Within DFT (PBE), rhombohedral BiAlO<sub>3</sub> (R3m, No. 160) (-3% biaxial strain in the (0001) plane) is found to have a cell volume per atom of 10.9 Å3/atom.

trigonal CdCuO<sub>2</sub> (P3m1, No. 156) (+2.4% uniaxial strain along [0001]) was studied in DFT-LDA, where its mean density of states in a window of roughly ±0.2 eV centred on E<sub>F</sub> equals 0.726 states/eV per atom and its max. atomic spin moment m<sub>s</sub> equals 0.001 Bohr magnetons.

tetragonal TmNiIn<sub>3</sub>Al (I4mm, No. 107) was studied in DFT (PBE), where its enthalpy of formation equals -0.28 eV atom⁻¹.

Within DFT (PBEsol), cubic Cs3Sb (Fm-3m) (at 0.5 GPa) (remark: doubtful) is found to have an average electron effective mass of 0.27 m_e.